{"compound": "a-InGaZnO4", "system": "Ga atom (neighbours O at 1.83, 1.86, 1.87 and 2.16 Å; nearest metal Zn at 2.70 Å; 1.83 Å from the defect) at an O vacancy (charge +1; the missing O was bonded to 1 Ga and 2 Zn; nearest metals Zn at 1.8 Å, Ga at 1.8 Å, Zn at 2.3 Å, Zn at 2.6 Å and Zn at 3.2 Å)", "method": "r²SCAN", "remark": "a learned potential made the glass; it may ionize in a larger cell; this form is never the stable one in HSE06", "net s spin on the atom (in its PAW sphere) [electrons]": 0.039, "net p spin on the atom (in its PAW sphere) [electrons]": 0.048, "net d spin on the atom (in its PAW sphere) [electrons]": 0.011}